[r²SCAN] Re2O5(SO4)2 in Pba2: r2SCAN band gap before spin-orbit correction = 2.86 eV
[r²SCAN] C9H11CdClN6O in P-1: r2SCAN band gap before spin-orbit correction = 3.60 eV
[r²SCAN] Y2Te2Se in Ibam: r2SCAN band gap before spin-orbit correction = 0.10 eV
[r²SCAN] orthorhombic PbCl2: r2SCAN band gap before spin-orbit correction = 3.46 eV; vs experiment: band gap 4.88 eV (orthorhombic, 298 K)
[r²SCAN] FrBrCl in I4/mmm: r2SCAN band gap before spin-orbit correction = 2.66 eV
[r²SCAN] CsLiYCl5 in C2/c: r2SCAN band gap before spin-orbit correction = 5.28 eV
[r²SCAN] Ra3MgTa2O9 in P-3m1: r2SCAN band gap before spin-orbit correction = 3.95 eV
[r²SCAN] NaLiSnAs2 in C2/m: r2SCAN band gap before spin-orbit correction = 0.26 eV